{"compound": "ordered Bi2Te1.5Se1.5", "space_group": "R3m, no. 160", "method": "r²SCAN+rVV10", "number of electrons in occupied 6s states per Bi atom": 2.0, "mean energy of the filled bismuth 6s states measured from the valence band edge [eV]": -10.65, "number of electrons in occupied 6p states per Bi atom": 2.5, "number of electrons in occupied 5s states per Te atom": 1.9, "mean energy of the filled tellurium 5s states measured from the valence band edge [eV]": -10.67, "number of electrons in occupied 5p states per Te atom": 4.3}
{"compound": "HfRh6Al5", "space_group": "Cmmm", "method": "r²SCAN", "number of electrons in occupied 5d states per Hf atom": 2.9, "occupied Hf 5d band center relative to the Fermi level [eV]": -4.03, "number of electrons in occupied 4d states per Rh atom": 8.5, "occupied Rh 4d band center relative to the Fermi level [eV]": -3.50, "number of electrons in occupied 3p states per Al atom": 2.1, "occupied Al 3p band center relative to the Fermi level [eV]": -4.56}
{"compound": "C2CeO6Tl", "space_group": "C2/c, no. 15", "method": "r²SCAN+U", "number of electrons in occupied 4f states per Ce atom": 1.2, "mean energy of the filled cerium 4f states measured from the valence band edge [eV]": -0.24, "number of electrons in occupied 2p states per C atom": 1.4, "mean energy of the filled carbon 2p states measured from the valence band edge [eV]": -7.97, "number of electrons in occupied 2p states per O atom": 4.7, "mean energy of the filled oxygen 2p states measured from the valence band edge [eV]": -5.08}
{"compound": "C24H18CuN8O2", "space_group": "P-1, no. 2", "method": "r²SCAN+rVV10", "number of electrons in occupied 3d states per Cu atom": 9.3, "mean energy of the filled copper 3d states measured from the valence band edge [eV]": -2.33, "number of electrons in occupied 2p states per C atom": 2.7, "mean energy of the filled carbon 2p states measured from the valence band edge [eV]": -5.50, "number of electrons in occupied 2p states per O atom": 4.5, "mean energy of the filled oxygen 2p states measured from the valence band edge [eV]": -4.19}